Simulation summary

rhombohedral HInO2 (#160) by PBEsol+D3(BJ) (remark: doubtful) -> enthalpy of formation -1.60 eV/atom
Ni2SiO4 spinel, +3% biaxial strain parallel to (111), zero out-of-plane strain by HSE06 -> computed energy gap 4.44 eV
orthorhombic Ga3Nb3Ti3Zr2Hf (#35) by BEEF-vdW -> density of states within about 0.4 eV of the Fermi energy 1.109 states/eV per atom, excess enthalpy over a mechanical mixture of P4mm HfTiNbGa and P4mm ZrTiNbGa 0.336 meV/atom
rhombohedral KFrF2 (#166) by HSE06+BSE -> binding energy of the lowest zero-momentum exciton 0.960 eV, lowest bright exciton energy 6.068 eV, n_BSE(589 nm) 1.605
orthorhombic Al2CoY (#63), uniaxially strained by +1.5% along [100] by HISS (remark: without LO-TO splitting) -> maximum zone-center phonon frequency (no LO-TO splitting) 349 cm^-1
NbRhCu4 (F-43m), at 9 GPa by r²SCAN+rVV10 -> density of states within about 0.2 eV of the Fermi energy 0.286 states/eV per atom
Sr4SeSBr4 (C2/m) by HSE06+D3 -> cell volume per atom 33.9 Å^3/atom
orthorhombic ZnCd4S2Se3 (#44) by PBE0 -> computed minimum direct band gap 2.390 eV
half-Heusler NbFeBi (F-43m) by PBEsol -> elastic constant C44 43.81 GPa, Hill-averaged Poisson ratio 0.332, polycrystalline longitudinal sound velocity 4.741 km/s, S-wave velocity of the polycrystalline material 2.380 km/s, Debye temperature from elastic constants 302.9 K
LiInS2 (P-4m2) by HSE06 -> electron effective mass 0.25 m_e
trigonal Cd2SrO3 (#164) by optPBE-vdW -> cell volume per atom 14.9 Å^3/atom
orthorhombic Zr4Sn3HfP2 (#69) by LDA (remark: doubtful: it includes the strain energy of another functional's geometry) -> enthalpy of formation 0.18 eV/atom